Simulation summary

formula & system & functional & remark & result \\
\hline
α-In2Se3-type monolayer of AlInSe3 (Se-Al-Se-In-Se from the bottom) & AbBaC polar variant clamped to the reference lattice, the reference being the polar form with tetrahedral metal at the bottom & LDA & not checked against measurements & energy relative to the polar form -2.39 meV per 5-atom cell \\
GaInSeTe2 monolayer (α-In2Se3 type, Te-Ga-Se-In-Te bottom to top) & AbBaC polar variant, separately relaxed lattice constant, reference polar form with tetrahedral metal at the bottom & r2SCAN & not checked against measurements; the gap closes away from the polar form, so it's sensitive to the k-mesh & energy relative to the polar form 17.43 meV per 5-atom cell \\
an α-In2Se3-type monolayer of Ga2O3 & in a form that is polar, but stacked as AbBaC, on the polar form's lattice & LDA & not checked against measurements & energy relative to the polar form 3.71 meV per 5-atom cell \\
α-In2Se3-type monolayer of AlInTe3 (Te-Al-Te-In-Te from the bottom) & the polar form is the one with its fourfold metal below, lowest form kept from a search in a 1×2 cell, on the polar form's lattice, space group P3m1 & r2SCAN+rVV10 & not checked against measurements; only roughly relaxed, and may have returned to the polar or another known form & energy relative to the polar form 0.00 meV per 5-atom cell; magnitude of the electrostatic potential step across it 1.12 V; thickness between its outer atomic planes 7.06 Å \\
α-In2Se3-type monolayer of AlGaSe3 (Se-Al-Se-Ga-Se from the bottom) & ref. polar phase with the 4-coordinated metal on the bottom, AbCaB stacking with both metals 6-coordinated and the central anion centred, fully relaxed lattice & r2SCAN+rVV10 & not checked against measurements & energy relative to the polar form 158.85 meV per 5-atom cell \\